Simulation summary

## rhombohedral Mg2Zn3Te5 (010) surface (R3m), 4.4 Å thick
r2SCAN+D4 results
E_vac − E_CBM: 2.71 eV

## monoclinic In2Ga4Se3S3 (Cm), two-dimensional crystal, layer count 2
LDA results
remark: doubtful
E_vac − E_CBM: 4.68 eV